First-principles data

Ag$_{13}$Al$_{2}$ [P-1] was studied in r²SCAN, where its E$_{form}$ equals -0.02 eV per atom.
ZnGaSn$_{2}$ [P4/mmm] was studied in r²SCAN, where its density of electronic states at ε$_{F}$ equals 0.43 per eV per atom.